Calculated properties

1. Ba1 In1 Sr1 Zn6 (#164), P-3m1 atomic arrangement with 100% mixed pairs: HSE06 hybrid DFT (remark: doubtful: it includes the strain energy of another functional's geometry) energy relative to the P3m1 ordering 1.621 meV/atom
2. CdS (cadmium monosulfide) (#186): PBE0 calculated direct gap E_g,dir 2.933 eV [experimental value: CdS (β, zincblende, F-43m): band gap 2.5 eV]